With r²SCAN, we obtain for Ir substituting for Al at the metastable form of the coincidence interface of IrAl(110) with O-terminated α-quartz SiO2(0001) (most stable configuration, interfacial area of 1.27 nm² per antisite, 10:6 surface-cell matching, rotated 0°, strains of 1.4% and -0.6% applied to SiO2) (remark: an idealized interface, with no sites tried inside the SiO2; the partner has distorted; the clean interface may be only metastable; the host has moments that may be an artifact) a nearest-neighbor Ir-Ir separation around the Ir antisite of 2.59 Å, a closest Ir-Al contact of the antisite atom of 2.59 Å, a closest Ir-O contact of the antisite atom of 3.48 Å, a Bader charge on the Ir antisite atom of -0.39 e, a μ_Hirshfeld of the Ir antisite of 0.35 Bohr magnetons and a volume of the Voronoi cell centered on the antisite Ir atom of 17.5 Å³.